Calculated properties

| formula | symmetry | case | functional | result |
|---|---|---|---|---|
| tetragonal NiF$_{4}$ | I4$_{1}$md | temperature: 300 | Boltzmann equation in PET-MAD (on a structure that the potential relaxed and DFT didn't) | Λ at κ$_{cum}$/κ$_{L}$ = 0.5 (MLP-based phonon BTE, 300 K) 33.5 nm |
| trigonal CaZn$_{2}$P$_{2}$ | P-3m1 | temperature: 300, grain: 50 | Boltzmann equation in PET-MAD (on a structure that the potential relaxed and DFT didn't) | Λ at κ$_{cum}$/κ$_{L}$ = 0.5 (MLP-based phonon BTE, 300 K) 40.1 nm; average lattice thermal conductivity at 300 K for a grain size of 50 nm (BTE, machine-learning potential) 3.5 W/m·K |
| ThGeO4 | I41/amd | temperature: 300 | Boltzmann equation in PET-MAD (on a structure that the potential relaxed and DFT didn't) | Λ at κ$_{cum}$/κ$_{L}$ = 0.5 (MLP-based phonon BTE, 300 K) 48.0 nm |
| chalcopyrite BeSiAs2 | I-42d | temperature: 300 | Boltzmann equation in PET-OMAD (on a structure that the potential relaxed and DFT didn't) | Λ at κ$_{cum}$/κ$_{L}$ = 0.5 (MLP-based phonon BTE, 300 K) 429.2 nm |
| hexagonal LuAgO$_{2}$ | P6$_{3}$/mmc | temperature: 300 | Boltzmann equation in PET-MAD (on a structure that the potential relaxed and DFT didn't) | Λ at κ$_{cum}$/κ$_{L}$ = 0.5 (MLP-based phonon BTE, 300 K) 91.5 nm |
| monoclinic HfSe$_{3}$ | P2$_{1}$/m | temperature: 300 | Boltzmann equation in PET-OMAD (on a structure that the potential relaxed and DFT didn't) | Λ at κ$_{cum}$/κ$_{L}$ = 0.5 (MLP-based phonon BTE, 300 K) 18.9 nm |
| marcasite-type OsTe$_{2}$ | - | temperature: 300, grain: 50 | Boltzmann equation in PET-MAD (on a structure that the potential relaxed and DFT didn't) | Λ at κ$_{cum}$/κ$_{L}$ = 0.5 (MLP-based phonon BTE, 300 K) 73.0 nm; average lattice thermal conductivity at 300 K for a grain size of 50 nm (BTE, machine-learning potential) 9.5 W/m·K |
| irarsite (IrAsS) | P2$_{1}$3 | temperature: 300 | Boltzmann equation in PET-OMAD (on a structure that the potential relaxed and DFT didn't) | Λ at κ$_{cum}$/κ$_{L}$ = 0.5 (MLP-based phonon BTE, 300 K) 155.7 nm |
| BaNiO2 | Cmcm | temperature: 300 | Boltzmann equation in PET-MAD (on a structure that the potential relaxed and DFT didn't) | Λ at κ$_{cum}$/κ$_{L}$ = 0.5 (MLP-based phonon BTE, 300 K) 10.5 nm |
| tetragonal MgHfN$_{2}$ | I4$_{1}$/amd | temperature: 300 | Boltzmann equation in PET-MAD (on a structure that the potential relaxed and DFT didn't) | Λ at κ$_{cum}$/κ$_{L}$ = 0.5 (MLP-based phonon BTE, 300 K) 156.1 nm |
| trigonal HfSeS | P3m1 | temperature: 300 | Boltzmann equation in PET-OMAD (on a structure that the potential relaxed and DFT didn't) | Λ at κ$_{cum}$/κ$_{L}$ = 0.5 (MLP-based phonon BTE, 300 K) 50.1 nm |
| tetragonal AgLaOI$_{2}$ | P4/nmm | temperature: 300 | Boltzmann equation in PET-MAD, on a structure that the potential relaxed and DFT didn't | Λ at κ$_{cum}$/κ$_{L}$ = 0.5 (MLP-based phonon BTE, 300 K) 7.5 nm |
| baddeleyite (ZrO$_{2}$) | - | temperature: 300 | Boltzmann equation in PET-OMAD (on a structure that the potential relaxed and DFT didn't) | Λ at κ$_{cum}$/κ$_{L}$ = 0.5 (MLP-based phonon BTE, 300 K) 17.4 nm |
| GaAl2N3 | P3m1 | temperature: 300 | Boltzmann equation in PET-MAD (on a structure that the potential relaxed and DFT didn't) | Λ at κ$_{cum}$/κ$_{L}$ = 0.5 (MLP-based phonon BTE, 300 K) 133.6 nm |
| monoclinic RbNaAgP | P2$_{1}$/m | temperature: 300 | Boltzmann equation in PET-MAD (on a structure that the potential relaxed and DFT didn't) | Λ at κ$_{cum}$/κ$_{L}$ = 0.5 (MLP-based phonon BTE, 300 K) 12.5 nm |
| monoclinic Sr$_{2}$HgS$_{3}$ | C2/m | temperature: 300 | Boltzmann equation in PET-MAD (on a structure that the potential relaxed and DFT didn't) | Λ at κ$_{cum}$/κ$_{L}$ = 0.5 (MLP-based phonon BTE, 300 K) 27.7 nm |
| magnesite (MgCO$_{3}$) | - | temperature: 300 | Boltzmann equation in PET-MAD (on a structure that the potential relaxed and DFT didn't) | Λ at κ$_{cum}$/κ$_{L}$ = 0.5 (MLP-based phonon BTE, 300 K) 20.2 nm |
| Li2PO2N | Cmc21 | temperature: 300 | Boltzmann equation in PET-MAD (on a structure that the potential relaxed and DFT didn't) | Λ at κ$_{cum}$/κ$_{L}$ = 0.5 (MLP-based phonon BTE, 300 K) 52.9 nm |
| tetragonal HgZrAs$_{2}$O$_{8}$ | I-4 | temperature: 300 | Boltzmann equation in PET-OMat (on a structure that the potential relaxed and DFT didn't) | Λ at κ$_{cum}$/κ$_{L}$ = 0.5 (MLP-based phonon BTE, 300 K) 8.5 nm |
| chalcopyrite CuBSe$_{2}$ | - | temperature: 300 | Boltzmann equation in PET-OMAD (on a structure that the potential relaxed and DFT didn't) | Λ at κ$_{cum}$/κ$_{L}$ = 0.5 (MLP-based phonon BTE, 300 K) 82.7 nm |
| chalcopyrite CdGeAs$_{2}$ | - | temperature: 300, grain: 50 | Boltzmann equation in PET-MAD (on a structure that the potential relaxed and DFT didn't) | Λ at κ$_{cum}$/κ$_{L}$ = 0.5 (MLP-based phonon BTE, 300 K) 224.8 nm; average lattice thermal conductivity at 300 K for a grain size of 50 nm (BTE, machine-learning potential) 2.6 W/m·K |
| SrGeS2 | C2/m | temperature: 300 | Boltzmann equation in PET-MAD (on a structure that the potential relaxed and DFT didn't) | Λ at κ$_{cum}$/κ$_{L}$ = 0.5 (MLP-based phonon BTE, 300 K) 25.4 nm |
| ScSnAsS2 | Pmn21 | temperature: 300 | Boltzmann equation in PET-OMAD (on a structure that the potential relaxed and DFT didn't) | Λ at κ$_{cum}$/κ$_{L}$ = 0.5 (MLP-based phonon BTE, 300 K) 28.0 nm |
| hexagonal NaZnP | P-6m2 | temperature: 300 | Boltzmann equation in PET-OMAD (on a structure that the potential relaxed and DFT didn't) | Λ at κ$_{cum}$/κ$_{L}$ = 0.5 (MLP-based phonon BTE, 300 K) 10.0 nm |